We ran HSE06 on V3B4 (space group Immm, orthorhombic) (remark: not checked against measurements) and found that its ballistic conductance per unit area across the (111) plane is 0.766 ×10¹⁵ S/m² and its average Sharvin conductance per unit area over all plane orientations is 0.762 ×10¹⁵ S/m². We ran r2SCAN+rVV10 on Zr(NEtMe)4 adsorbed on Ru(0001), with a full layer of H in fcc hollows (coverage 0.63 per nm², intact) and found that its q_ads (Bader, net) is 0.15 e and its adsorption-induced work function change is -0.70 eV. We ran binary-encounter-Bethe (BEB) theory on Hartree-Fock orbitals with an ωB97M-V threshold on gaseous PHCl (name: chlorohydridophosphorus) (remark: not checked against measurements) and found that its peak total electron-impact ionisation cross-section is 7.13 Å² and its energy of the electron-impact ionisation cross-section maximum is 64 eV. We ran GGA-PBEsol on Ce-alloyed polar Pca2₁ HfO2 with Ce on 6.25% of cation sites (clamped to the polar phase's (001) plane at -2% biaxial strain, in its own lowest orientation, one quasi-random Hf30Ce2O64 cell) (remark: not checked against measurements) and found that its pseudocubic lattice parameter, shortest axis is 4.944 Å, its bpc (apc ≤ bpc ≤ cpc) is 5.142 Å and its longest cell edge in the pseudocubic setting is 5.267 Å. We ran transition-state theory on ωB97M-V//r2SCAN+rVV10 on Hf(NO3)4 adsorbed on a full inhibitor layer of acetylacetone (enol) (bound by Hacac + NH2* → C5H7O2* + NH3; 3.4 per nm²) on amorphous Si3N4 with 4.3 NH2 and 4.3 NH per nm² (1.16 nm² cell) (remark: not checked against measurements; one patch of a glass that a learned potential made; the slab has a lower form; with estimated vibrations) and found that its Arrhenius E_des for intact molecular desorption at 250 °C is 1.53 eV, its log10[k_des,mol (s⁻¹)] at 150 °C is 2.3, its log10[k_des,mol (s⁻¹)] at 250 °C is 5.8 and its log10[k_des,mol (s⁻¹)] at 350 °C is 8.2. We ran r²SCAN on a Zn atom (bonded to 4 O; 3.99 Å from the defect) at an O vacancy holding one H (charge -1; as H on metal; the missing O was bonded to 2 In and 2 Ga; nearest metals In at 1.5 Å, Zn at 1.7 Å, In at 2.3 Å, Ga at 2.8 Å and Ga at 3.7 Å) in amorphous indium gallium zinc oxide with an atomic ratio of In:Ga:Zn = 4:2:3 (remark: not checked against measurements; a learned potential made the glass; metals trap two of the electrons, and in HSE06 such forms are almost never as stable as charge +1; without the cell's charged background, about 0.2 eV higher per unit of positive charge; with the core hole its sign may differ) and found that its initial-state Zn 1s core-level shift (CLS) from the mean Zn binding energy in the defect-free film is -0.54 eV and its initial-state Zn 1s core-level binding energy shift relative to the same atom in the defect-free structure is -0.01 eV. We ran DD-r2SCAN on the H-Si pair (H_i–Si_In) in bixbyite diindium trioxide (space group Ia-3, cubic) (in its lowest form at each charge) (remark: not checked against measurements) and found that its relaxation volume for q = +2, EF at the VBM is -4.6 Å^3, its defect relaxation volume in charge state +2 at EF = E_CBM is 6.8 Å^3, its minimum dE_f/dε over defect orientations for biaxial tensile strain in the (001) plane, q = +2, EF at the VBM is -1 meV/%, its largest (most positive) strain derivative of the formation energy among defect orientations, (001) biaxial tension, charge state +2, Fermi level at the valence band maximum is 82 meV/%, its lowest slope of formation energy vs. tensile strain among defect orientations, uniaxial stress along [110], charge +2, Fermi level at the valence band maximum is -33 meV/% and its maximum strain derivative of the defect formation energy over orientations, uniaxial tension along [110], charge state +2, Fermi level at the VBM is 48 meV/%. We ran transition-state theory on optB88-vdW//r2SCAN+rVV10 on the reaction [C2H3O2]* + HfCpCl3 → Cl* + [C2H3O2]Hf(C5H5)Cl2 (HfCpCl3 = trichloro(cyclopentadienyl)hafnium) at a full inhibitor layer of acetic acid (bound by AcOH + OH* → C2H3O2* + H2O; 3.4 per nm²) on amorphous SiO2 with 4.1 OH per nm² (1.45 nm² cell, gas at 10 Pa) (remark: not checked against measurements; an unconfirmed saddle; one patch of a glass that a learned potential made; the slab has a lower form; with estimated vibrations) and found that its Arrhenius activation energy of the reaction from the adsorbed state at 250 °C is 1.09 eV, its log10 k_fwd (k_fwd in s⁻¹, adsorbed reactant) at 250 °C is 2.6, its log10 of the rate constant of the reverse reaction in s⁻¹ at 250 °C is 3.8 and its base-10 logarithm of the reactive sticking coefficient, 250 °C is -7.3. We ran HSE06 on C on O's site next to Si on Hf's site in monoclinic HfO2 (space group P21/c) (charge +3, spin 1/2, on the O site with 3 Hf at a mean 2.08 Å, about C1 symmetry, nucleus: C with 2 O at 1.33 to 1.38 Å, 1 Si at 1.84 Å and 1 Hf at 2.71 Å, part of the defect and with the most spin) and found that its ¹³C Fermi contact term a is 121 MHz, its ¹³C anisotropic hyperfine parameter b (A∥ = a + 2b) is 55.2 MHz, its spin density integrated over the atom's Voronoi cell is 0.569 electrons, its PAW-sphere s spin population of the atom is 0.026 electrons and its Np↑ − Np↓ in the atom's PAW sphere is 0.278 electrons. When perovskite SrTiO3 with 6 Ba for Sr in 8 formula units (one quasi-random cell, stress-free) is calculated with GGA-PBEsol (remark: not checked against measurements), the E_form from 0.25 perovskite-type SrTiO3 and 0.75 perovskite-type BaTiO3 is 10.9 meV per formula unit. When the surface dissociation step CH2OH* + * → HCHO* + H* on Al/Ir-terminated IrAl(110) is calculated with rev-vdW-DF2 (remark: this method missed its lab check), the reaction barrier measured from the adsorbed reactant is 0.45 eV. When a Mg-for-C substitution in 4H-carborundum (space group P63mc, hexagonal) (4H polytype, quasi-cubic (k) C site, charge +4, Mg relaxed off the site, like an interstitial beside a vacancy) is calculated with HSE06 (remark: from a small supercell, whose images affect the defect strongly), the shortest Mg–C distance among the neighbors of Mg and of its initial site is 2.13 Å, the shortest Mg–Si distance among the neighbors of Mg and of its initial site is 2.35 Å, the Mg–Si distance for the 2nd to 3rd nearest Si atoms among the neighbors of Mg and of its initial site is 2.45 Å and the Mg–Si distance (4th nearest Si among the neighbors of Mg and of its original site) is 2.89 Å. When thermal ALD of Rh on Rh(111) using RhH(PF3)4 and N2O (doses: 10 Pa for 2 s then 100 Pa for 10 s, with 5 s purges) is calculated with a mean-field microkinetic model on r2SCAN+rVV10//rev-vdW-DF2 (worse than guessing on published processes) (remark: this model missed its lab check; the slab's lower magnetic state isn't used; no growth of Rh, with solid Rh2P favoured; that may be false, as this functional puts deposition too far uphill; the precursor alone deposits more if its residues can form a compound; a gap in growth may be false, as a full layer can jam in the model), the net Rh growth per cycle at 200 °C is 0.00 atoms/nm². When N on O's site next to a vacancy of O in alpha-Al2O3 (space group R-3c) (charge 0, spin 1/2, about C1 symmetry) is calculated with r2SCAN on HSE06 geometries, the total net spin on aluminum atoms is 0.66 electrons, the total net spin on nitrogen atoms is 0.07 electrons and the total net spin on oxygen atoms is 0.27 electrons. When the gas-phase electron-impact dissociative ionization RuI4 + e⁻ → I⁺ + RuI3 + 2e⁻ is calculated with r2SCAN-D4//ωB97X-D3(BJ) (remark: not checked against measurements; includes a large, rough spin-orbit shift), the thermochemical threshold at 0 K is 12.24 eV. We ran GGA-PBEsol on S on Mo's site in Mo (space group Im-3m) (remark: a doubtful electronic state; this method missed its lab check) and found that its relaxation volume is -3.6 Å^3, its minimum dE_f/dε over defect orientations for biaxial tensile strain in the (110) plane is 68 meV/%, its largest (most positive or least negative) strain derivative of the formation energy among defect orientations, (110) biaxial tension is 70 meV/%, its strain sensitivity of the defect formation energy under [100] uniaxial tensile stress, signed minimum over orientations is 30 meV/% and its strain derivative of the defect formation energy for uniaxial stress along [100] (tensile strain positive), maximum over defect orientations is 32 meV/%. We ran HSE06 on r2SCAN geometries on an O atom (bonded to 2 Ga and 1 Zn; 3.66 Å from the defect) at interstitial H (charge +1; as a hydroxyl; nearest metals Zn at 2.5 Å, Zn at 2.5 Å, In at 2.7 Å, Ga at 3.0 Å and Ga at 3.0 Å) in a-InGaZnO4 obtained at a quenching rate of 270 K ps⁻¹ (remark: such values missed their lab check; a learned potential made the glass) and found that its nuclear quadrupole coupling constant C_Q of ¹⁷O is 5.29 MHz. When bilayer WSe2 (bottom)/MoSSe (top, Se-Mo-S going up) with stacking sequence AbA CaC (sites lettered from the bottom, anions in capitals, strained to a common lattice) is calculated with LDA (remark: not checked against measurements), the total energy relative to the AbA BcB configuration is 0.55 meV per unit cell, the vertical distance between the nearest atomic planes of adjacent layers is 3.090 Å, the dipole potential step (upper vacuum relative to lower vacuum) is -696.9 mV, the interlayer shear mode of rigid layers is 18.8 1/cm and the rigid-layer breathing mode frequency is 29.0 1/cm. When CO/Ge(100)-(2×1)-H (one H bonded to each dimer atom) (coverage 0.78 per nm², intact) is calculated with RPBE-D3//r2SCAN+rVV10 (remark: not checked against measurements), the ΔE_ads (negative means binding) is -0.14 eV. When the vapor-phase conversion of SiH2I2 and SiH3N(CH3)2 into SiHI2N(CH3)2 and SiH4 by exchange of ligands is calculated with transition-state theory with Eckart tunneling on ωB97M-V//ωB97X-D3(BJ) (remark: not checked against measurements; part of the path wasn't followed, so the barrier may be higher), the log10 of the fraction of collisions leading to reaction at 100 °C (high-pressure limit) is -17.1, the log10 of the fraction of collisions leading to reaction at 200 °C (high-pressure limit) is -14.9, the log10 of the fraction of collisions leading to reaction at 300 °C (high-pressure limit) is -13.5 and the log10 of the fraction of collisions leading to reaction at 400 °C (high-pressure limit) is -12.5. We ran PBEsol ΔSCF on HSE06 geometries on a Zn atom (bonded to 5 O at 1.96 to 2.20 Å; 2.7 Å into the amorphous InGa3Zn2O8 from the interface) in a stack of bilayer of a-HfO2 on top of a-InGa3Zn2O8 (remark: atoms' shifts narrowly missed their lab check; one small model of the interface) and found that its ΔEB(Zn 2p) referenced to the average line position inside the a-InGa3Zn2O8 layer is -0.15 eV, its initial-state contribution to the Zn 2p core-level shift relative to the mean line inside the amorphous InGa3Zn2O8 is -0.26 eV and its Zn 2p final-state shift vs. the mean BE inside the a-InGa3Zn2O8 layer is 0.11 eV. When a Ga-for-Ti substitution in rutile titanium(IV) oxide (space group P42/mnm, tetragonal) (charge +1, spin 1, about Cs symmetry, nucleus: O with 2 Ti at 1.89 to 1.99 Å and 1 Ga at 1.97 Å, 2.77 Å from the atom with the most spin, mean of 2 alike) is calculated with HSE06, the Np↑ − Np↓ in the atom's PAW sphere is 0.027 electrons. When an O atom (bonded to 3 Ga; 2.89 Å from the defect) at an O vacancy (charge +2; the missing O was bonded to 3 Ga; nearest metals Ga at 2.0 Å, Ga at 2.1 Å, Ga at 2.7 Å, Ga at 3.0 Å and Ga at 3.0 Å) in glassy Ga2O3 is calculated with HSE06 on r2SCAN geometries (remark: such values missed their lab check; a learned potential made the glass; the sign means little, as η is near 1), the nuclear quadrupole coupling constant C_Q of ¹⁷O is -3.70 MHz. When a Cl atom (bonded to Hf, and to Zr of the surface; one of 2 alike) of intact adsorbed HfCl4 on bare m-ZrO2(-111) surface (coverage 0.75 per nm²) is calculated with r2SCAN ΔSCF on r2SCAN+rVV10 geometries (remark: not checked against measurements; partly dissociated, with a bond stretched by over 18%), the Cl 2p3/2 CLS vs. Hf-bonded Cl in gas-phase HfCl4 is -2.57 eV, the initial-state component of the Cl 2p3/2 binding energy shift with respect to Cl bound to Hf in gaseous HfCl4 is -1.28 eV and the final-state contribution to the Cl 2p3/2 core-level shift relative to Cl bonded to Hf in gas-phase HfCl4 is -1.29 eV.